Simulation summary

* Si-Si back-bond oxidation of edge Si(OH)2-Si on an H-saturated Si10 cluster mimicking a (100) silicon face, by H2O2 and HF in water, 3 extra waters included explicitly, relative to the preassociated etchant at 1 M, multistep oxidation path: ωB97M-V/C-PCM//B3LYP-D4 (remark: this method missed its lab check) activation free energy at 25 °C (largest rise from the reactants or any earlier minimum) 90.5 kJ/mol, base-10 logarithm of the per-bond Eyring rate in s⁻¹ at 25 °C and a pre-associated etchant concentration of 1 mol L⁻¹ -3.1
* atomic H adsorbed on Ni/Si-terminated NiSi(111) precovered with 1.9 (EtCp) per nm², supercell area of 1.54 nm²: r²SCAN+rVV10//rev-vdW-DF2 (remark: the same calculation in rev-vdW-DF2 missed its lab check on clean surfaces; the clean surface's cell may differ in width) change in adsorption energy relative to the clean surface (positive = weaker binding) 0.02 eV
* C (Fd-3m), O dopant at an C lattice site, 1/2⟨110⟩{001} Lomer edge dislocation,, Burgers vector 1/2⟨110⟩, line along ⟨110⟩, glide plane (001), core structure: 5/7 ring, one defect per 10.1 Å of line: r2SCAN (remark: the crystal between the cell's cores is strongly sheared) dNN(O) at the dislocation core, q = 0 1.44 Å, Löwdin Q(O), core site, charge state 0 -0.31 e, core-centre distance of the minimum-energy site, charge 0 1.9 Å, excess Voronoi cell volume in the defect-free core at its preferred segregation site (charge state 0) 29.4 %
* beta-Si3N4, Ti–vacancy defect pair (TiSi–VN), charge +3, on the N site with 3 Si at 1.73 Å, atom: Si with 3 N at 1.66 Å, 2.4 Å from the defect: r2SCAN ground-state partial charge on silicon from Bader analysis 2.96 e, change in Si Bader charge relative to the perfect crystal -0.12 e